DFT results

PBEsol gives Zn incorporated on the Ag sublattice (site 4 of 7) in Ag$_{13}$Pd$_3$ (Amm2) (1 in every 26 substituted) a density of states within about 0.4 eV of the Fermi level of 0.270 states/eV per atom.